Computed values

Formula	Space group	Case	Method	Remark	Result
Ta4V3	P6/mmm	-	r2SCAN	-	ab-plane electron-phonon resistivity at 300 K 60.26 μΩ·cm; phonon-limited electrical resistivity ρc at 300 K 67.21 μΩ·cm; λep 0.588; 300 K electron mean free path 2.135 nm
MgPt5	Cmmm	-0.75% [100] uniaxial strain	r2SCAN	-	lattice constant a 3.910 Å; lattice constant b 11.92 Å; lattice parameter c 3.906 Å; crystal density 18.24 g/cm³; mean nearest-neighbour distance 2.744 Å; minimum first-shell coordination distance d_min of Pt 2.739 Å
GaSF	R3m	at 6 GPa	PET-OMAD-S+D3(BJ) (machine-learned potential)	without LO-TO splitting	top zone-centre optical mode 626 1/cm
Ba2MnO3	Immm	lattice parameters set to Sr2MnO3 values	PBEsol	-	lowest optical phonon frequency at Γ (imaginary shown as negative) 105.0 1/cm